{"formula": "Li3CdZn2In3As3P3", "sg": "Pmm2", "case": "carriers: both", "xc": "HSE", "smallest HSE06 direct gap between the first and second conduction bands near the band edge [eV]": 0.70, "smallest HSE06 direct gap between the first and second conduction bands near the band edge (up to 5 eV) [eV]": 0.70, "smallest eigenvalue of the HSE06 hole effective mass tensor [mₑ]": 0.11, "largest eigenvalue of the HSE06 hole effective mass tensor [mₑ]": 2.54, "HSE06 hole DOS mass [mₑ]": 0.39, "assured DOS mass m_d* for holes from HSE06 [mₑ]": 0.39}
{"formula": "galena (PbS)", "sg": "Fm-3m", "case": "carriers: both", "xc": "HSE", "smallest HSE06 direct gap between the first and second conduction bands near the band edge [eV]": 1.7, "smallest HSE06 direct gap between the first and second conduction bands near the band edge (up to 5 eV) [eV]": 1.70, "smallest eigenvalue of the HSE06 hole effective mass tensor [mₑ]": 0.10, "largest eigenvalue of the HSE06 hole effective mass tensor [mₑ]": 0.10, "HSE06 hole DOS mass [mₑ]": 0.23, "assured DOS mass m_d* for holes from HSE06 [mₑ]": 0.23}
{"formula": "HgGeF6", "sg": "P42/m", "case": "carriers: electrons", "xc": "HSE", "smallest HSE06 direct gap between the first and second conduction bands near the band edge [eV]": 1.99, "smallest HSE06 direct gap between the first and second conduction bands near the band edge (up to 5 eV) [eV]": 1.99}
{"formula": "Ga2MgO4", "sg": "Imma", "xc": "HSE", "remark": "or more", "smallest HSE06 direct gap between the first and second conduction bands near the band edge [eV]": 3}
{"formula": "BeAg2SiO4", "sg": "I-4", "xc": "HSE", "smallest HSE06 direct gap between the first and second conduction bands near the band edge [eV]": 4.77}
{"formula": "MnCoTl2O6", "sg": "P21/c", "case": "carriers: electrons", "xc": "HSE", "remark": "without spin-orbit coupling", "smallest HSE06 direct gap between the first and second conduction bands near the band edge [eV]": 1.14, "smallest HSE06 direct gap between the first and second conduction bands near the band edge (up to 5 eV) [eV]": 1.14}
{"formula": "Mg2HgTe3", "sg": "P3m1", "case": "carriers: both", "xc": "HSE", "smallest HSE06 direct gap between the first and second conduction bands near the band edge [eV]": 1.6, "smallest HSE06 direct gap between the first and second conduction bands near the band edge (up to 5 eV) [eV]": 1.60, "smallest eigenvalue of the HSE06 hole effective mass tensor [mₑ]": 0.20, "largest eigenvalue of the HSE06 hole effective mass tensor [mₑ]": 18.27, "HSE06 hole DOS mass [mₑ]": 0.57, "assured DOS mass m_d* for holes from HSE06 [mₑ]": 0.57}
{"formula": "thenardite-type Cd2SiO4", "xc": "HSE", "remark": "or more", "smallest HSE06 direct gap between the first and second conduction bands near the band edge [eV]": 3}
{"formula": "perovskite SrGeO3", "xc": "HSE", "remark": "or more", "smallest HSE06 direct gap between the first and second conduction bands near the band edge [eV]": 3}
{"formula": "ZnInNS", "sg": "P3m1", "xc": "HSE", "remark": "or more", "smallest HSE06 direct gap between the first and second conduction bands near the band edge [eV]": 3}
{"formula": "SnHgF6", "sg": "R-3", "xc": "HSE", "remark": "or more", "smallest HSE06 direct gap between the first and second conduction bands near the band edge [eV]": 3, "smallest HSE06 direct gap between the first and second conduction bands near the band edge (up to 5 eV) [eV]": 5.00}
{"formula": "Li2HgSiO4", "sg": "I-42m", "xc": "HSE", "remark": "or more", "smallest HSE06 direct gap between the first and second conduction bands near the band edge [eV]": 3}
{"formula": "Sn3PbO8", "sg": "P2", "case": "carriers: both", "xc": "HSE", "remark": "or more", "smallest HSE06 direct gap between the first and second conduction bands near the band edge [eV]": 3}
{"formula": "Sr3In(BO3)3", "sg": "R-3", "case": "carriers: electrons", "xc": "HSE", "smallest HSE06 direct gap between the first and second conduction bands near the band edge [eV]": 1.74, "smallest HSE06 direct gap between the first and second conduction bands near the band edge (up to 5 eV) [eV]": 1.74}
{"formula": "PbAgF3", "sg": "Pnma", "case": "carriers: both", "xc": "HSE", "smallest HSE06 direct gap between the first and second conduction bands near the band edge [eV]": 0.70, "smallest HSE06 direct gap between the first and second conduction bands near the band edge (up to 5 eV) [eV]": 0.70, "smallest eigenvalue of the HSE06 hole effective mass tensor [mₑ]": 0.87, "largest eigenvalue of the HSE06 hole effective mass tensor [mₑ]": 1.49, "HSE06 hole DOS mass [mₑ]": 1.01, "assured DOS mass m_d* for holes from HSE06 [mₑ]": 1.01}
{"formula": "CdSrO2", "sg": "P3m1", "xc": "HSE", "remark": "or more", "smallest HSE06 direct gap between the first and second conduction bands near the band edge [eV]": 3}